First-principles data

B3LYP-D4/C-PCM with no outer waters run on aqueous [WO(C2O4)(OH)(H2O)2] complex, distorted octahedral, doublet, ligand bound by 2 carboxyl O; ligand, in any protonation state: oxalate finished: shortest W–O bond distance to the ligand's carboxyl O = 2.027 Å, maximum W–O(carboxyl) bond distance = 2.077 Å, W–oxo bond length = 1.711 Å, bond distance between tungsten and the hydroxyl oxygen = 1.941 Å, shortest W–O(water) distance = 2.143 Å, length of the longest tungsten–water bond = 2.333 Å
r²SCAN ΔSCF on r²SCAN+rVV10 geometries run on (001) facet of monoclinic-phase HfO2, fluorinated to 7.6 bridging F per nm², surface Hf atom (bonded to 4 O and 2 F, and to As of the adsorbate; 1.0 Å below the adsorbate-free surface's top heavy atom) beside intact adsorbed AsH3, areal coverage of 0.95 per square nanometer (remark: its lab check passed, but had no case like this; one of several forms of this termination; the surface is metastable, as it has a lower form; its calibration, in a metal, may not carry over; less sure for a transition metal in a compound) finished: Hf 4f7/2 BE (vs. E_vac of the adsorbate-free surface, one-point calibration to experiment) = 22.58 eV
HSE06-D3(BJ)//r²SCAN+rVV10 run on otherwise bare Si(001)-(2×1) strained +3.0% in plane, reaction SiH3* → SiH2* + H* (decomposition of an adsorbed fragment; the group's H moves to a surface Si atom that is two bonds from its site) at the two atoms of one dimer (Si-SiH3 and Si-H), 2.51 nm² simulation cell (remark: r2SCAN+rVV10 missed its lab check on barriers; a bare dimer is flat rather than buckled in some state; a spin crossing wasn't calculated; on this stretched face a flat dimer may be lower) finished: ΔE‡ (largest minimum-to-saddle-point energy rise) = 0.99 eV
r²SCAN run on amorphous gallium-zinc oxide (2:1 Ga:Zn), O atom (bonded to 3 Ga; 2.45 Å from the defect) at an O vacancy holding one H (charge -1; as H on metal; the missing O was bonded to 2 Ga and 2 Zn; nearest metals Ga at 1.6 Å, Ga at 2.1 Å, Zn at 2.4 Å, Zn at 3.3 Å and Zn at 3.4 Å) (remark: not checked against measurements; a learned potential made the glass; metals trap two of the electrons; includes a lasting rearrangement of the glass; without the cell's charged background, about 0.2 eV higher per unit of positive charge; with the core hole its sign may differ) finished: initial-state chemical shift of the O 1s binding energy from its mean in the defect-free film = -0.46 eV, initial-state oxygen 1s core-electron binding energy minus that of the same atom without the defect = 0.23 eV
DD-r²SCAN run on cubic diindium trioxide, arsenic dopant on an oxygen site, total magnetic moment 0 μB for q = +3 and 1 μB for q = +2, metastable configuration at q = +3 (remark: it has rearranged away from the named sites; a lower electronic state was found; one charge is never the lowest (negative U); such values missed their lab check) finished: vertical absorption energy for exciting an electron from the defect at charge +2 to the conduction band = 3.36 eV
r²SCAN molecular dynamics run on Mo(110) covered by a half-monolayer O adlayer in threefold hollows, (2×1) periodicity, one impact of a neutral 15 eV Ar atom, normally incident, offset 0.1 Å from the centre of the widest interatomic gap at the top, straight-line path 1.57 Å from one Mo 0.1 Å below the top and 1.60 Å from a second Mo 0.1 Å below the top, T_s = 0 K, depth positive into the host from its highest atom, negative above (remark: one trajectory, not a mean) finished: projectile depth d(t = 57.1 fs) = -0.77 Å, projectile depth d(t = 78.1 fs) = -1.36 Å, projectile depth d(t = 96.1 fs) = -2.04 Å, projectile depth d(t = 111.1 fs) = -2.64 Å, projectile depth d(t = 126.1 fs) = -3.25 Å, projectile depth d(t = 141.1 fs) = -3.86 Å
r²SCAN+rVV10 run on single Ru adatom on monolayer WSe2 under 3% of biaxial tension finished: d_min(adatom–Se) at the lowest-energy adsorption site = 2.39 Å, adatom z coordinate at its ground-state site, with the clean surface's topmost atom at z = 0 = 1.17 Å, net atomic charge from Bader analysis at the most stable site = 0.21 e, adatom local spin magnetic moment, magnitude, by Hirshfeld analysis at the energetically most favourable site = 1.50 Bohr magnetons
HSE run on wurtzite aluminium nitride, complex formed by a hafnium dopant on an aluminum site and a titanium dopant on an aluminum site, charge -1, spin 3/2, about C1 symmetry, nucleus: N with 2 Al at 1.80 to 1.82 Å, 1 Hf at 2.02 Å and 1 Ti at 2.07 Å, 2.07 Å from the atom with the most spin (remark: the ground state is unsure) finished: ¹⁴N A-tensor eigenvalue of smallest magnitude = -0.43 MHz, ¹⁴N A-tensor eigenvalue of intermediate magnitude = -0.70 MHz, largest-magnitude principal component of the nitrogen-14 hyperfine interaction = -2.89 MHz, part of the ¹⁴N hyperfine constant a_iso due to core-electron spin polarization = -0.64 MHz
HSE run on zinc-blende ZnS, sodium interstitial, in the most stable geometry along its diffusion pathway (remark: not checked against measurements) finished: isotropic elastic dipole in charge state +1 with the Fermi level at the VBM (positive for lattice expansion) = 7.5 eV
HSE06 ΔSCF on r²SCAN+rVV10 geometries run on clean β-Si3N4(10-10) surface, N atom (bonded to 2 C and Hf, and to Si of the surface; one of 2 alike) of intact adsorbed Hf(NMe2)4, areal coverage of 0.76 per square nanometer (remark: not checked against measurements; at best metastable, as a reacted form is lower; a bond of the surface opens) finished: N 1s BE shift from N attached to 2 C and one Hf in TDMAHf vapor = 3.15 eV
binary-encounter-Bethe (BEB) theory on G0W0 levels//ωB97X-D3(BJ) run on gaseous PHEt, name: ethylhydridophosphorus (remark: this method missed its lab check) finished: maximum total ionisation cross section by electron impact = 10.4 Å²
ωB97X-D3(BJ) run on gas-phase TS for protolytic formation of Ru(HCOO)Cl3 from RuCl4 and HCOOH with release of HCl, reaction in the triplet state finished: incipient H–Cl bond distance = 1.35 Å, MBO(H···Cl) for the bond being formed = 0.80
r²SCAN run on gallium monoarsenide (GaAs) [F-43m, #216], ordered alloy with B on 1 of 8 Ga sites, charge-neutral Ga7BAs8 cell with F-43m symmetry, under [111] uniaxial tensile stress, remaining stresses zero (remark: the structure may change to another form before the highest stress; on a k-mesh that may miss the band edges) finished: calculated HOMO–LUMO gap under 22.5% tensile strain (zero if the dopant introduces carriers) = 0.00 eV
r²SCAN+rVV10 run on GaF3(01-12) at its fivefold site, ligand transfer F* + HCOOH → HCOO* + HF, which hands HCOO to a top Ga atom (originally bonded to 5 F), 2.01 nm² cell finished: net Bader charge on the reacting F atom at the saddle point = -0.74 e, net Bader charge on the reacting H atom at the saddle point = 0.73 e
r²SCAN run on trimolybdenum silicide (Mo3Si) [Pm-3n, #223], Cr3Si-type, (001)[010] shear, other stress components relaxed finished: lowest vibrational frequency of a small supercell strained 21% in shear (rigid translations removed, imaginary shown as negative) = 2.64 THz, lowest vibrational frequency of a small supercell strained 28% in shear (rigid translations removed, imaginary shown as negative) = 0.59 THz
TASK on r²SCAN geometries run on α-Ga2O3 (R-3c) with 1.56 at.% of the Ga sublattice occupied by Ti (6.5×10^20 cm^-3), neutral dopants repeated periodically, r2SCAN lattice constants of the undoped host, site symmetry 1, SOC neglected (remark: not checked against measurements; another form is close in energy, and other methods may prefer it) finished: ⟨E⟩ − E_VBM of the lowest majority-spin Ti d conduction-band level = 5.13 eV, onset of the lowest majority-spin Ti d-derived states in the conduction band above the VBM = 5.07 eV, maximum energy of the lowest majority-spin Ti d-like conduction-band resonance above E_VBM = 5.22 eV, occupied fraction of the lowest Ti d-derived majority-spin level inside the conduction band = 0.0 %, localisation on the Ti atom of the lowest majority-spin Ti d band in the conduction band = 71 %
harmonic transition-state theory on optB88-vdW//rev-vdW-DF2 run on Ta(CH3O)(NH3)* dissociation to Ta(CH3O)(NH2)* + H* over ε-TaN(10-11) with N termination (remark: the same calculation in rev-vdW-DF2 missed its lab check on barriers) finished: log10 k_f(200 °C) in s⁻¹ = 8.5, log10 k_f(300 °C) in s⁻¹ = 9.2, log10 k_f(400 °C) in s⁻¹ = 9.7, log10(k_rev/s⁻¹) at 300 °C, per site at unit coverages = -4.9
r²SCAN+rVV10 run on chlorinated rutile TiO2(110), with 2.6 terminal Cl and 2.6 bridging Cl per nm², C atom (bonded to H and 2 O) of intact adsorbed HCOOH, areal coverage of 0.87 per square nanometer finished: internuclear distance of the carbon-hydrogen bond = 1.09 Å, minimum bond distance r_min(C–O) = 1.23 Å, C-O bond length (max) = 1.28 Å, height h above the top non-H atom of the adsorbate-free slab = 0.6 Å
HSE run on O vacancy near the HfO2-on-Si(001) interface after S addition to the defect, in amorphous HfO2, 0.3 Å from interface 1, where the upper (001) face of Si meets HfO2 (remark: one site in one model) finished: net spin polarization N↑ − N↓ in charge state 0 = 0.00 Bohr magnetons, length of the shortest bond formed by the S atom, with Si, charge state 0 = 2.157 Å, IAO charge of the S atom, charge state 0 = -0.40 e
r²SCAN ΔSCF on HSE06 geometries run on amorphous Al2O3 on an amorphous InGa3Zn2O8 substrate, Ga atom (bonded to 3 O at 2.00 to 2.21 Å; 1.8 Å from the defect's centre; 0.9 Å into the amorphous Al2O3 from the interface) at an O vacancy (charge 0; 1.9 Å into the amorphous Al2O3 from the interface) in a stack (remark: atoms' shifts narrowly missed their lab check; one small model of the interface; includes this model's interface dipole) finished: Ga 2p binding energy shift relative to the average inside the defect-free amorphous InGa3Zn2O8 = -0.47 eV
PBEsol on rescaled r²SCAN geometries run on Al3Ir [P63/mmc, #194], free-standing 0.43 nm diameter [2-1-10] nanowire, periodic Al3Ir cell of 4 atoms, current parallel to the wire, at 300 K (remark: not checked against measurements; run without spin, though it may be magnetic) finished: ballistic conductance at E − E_F = -0.2 eV = 1.01 G₀, ballistic conductance at E − E_F = -0.1 eV = 1.11 G₀, ballistic conductance at E − E_F = +0.1 eV = 1.95 G₀, ballistic conductance at E − E_F = +0.2 eV = 1.87 G₀
HSE run on V_Ga near the Al2O3/In0.5Ga0.5As(110) interface, depth 5.0 Å into In0.5Ga0.5As from interface 1 (top In0.5Ga0.5As(110)/Al2O3 interface), bonded to 4 As (remark: one site in one model; includes a wider rearrangement of the stack; the defect moves or rebonds away from this site; not converged with the cell's size; this method missed its lab check; includes rebonding) finished: mass-weighted atomic displacement on charge capture or emission, ΔQ (+1/-3) = 30.2 amu^½ Å
r²SCAN run on diffusion of the pair of substitutional P and a vacancy on Cu sites along the (112)[1-10] symmetric tilt grain boundary in θ-CuAl2 (remark: not checked against measurements; the defect's lowest form includes an antisite, and might come apart; a path might leave an antisite behind; a lower path may exist) finished: migration energy barrier in the [1-10] direction = 1.72 eV, migration energy barrier in the [11-1] direction = 1.72 eV, lowest-direction migration energy relative to bulk = 0.56 eV, migration barrier in the easiest direction minus the bulk's, plus the segregation energy = -0.05 eV
rev-vdW-DF2 run on monolayer SnSSe on monolayer ZrSe2, S-Sn-Se from the bottom, in AbC CbA stacking, stacking sequence read from the bottom up, capital letters denote anions, lattice-matched by strain (remark: not checked against measurements; rough, as the gap is nearly or fully closed) finished: Δφ (electrostatic potential in vacuum, above minus below) = 340.4 mV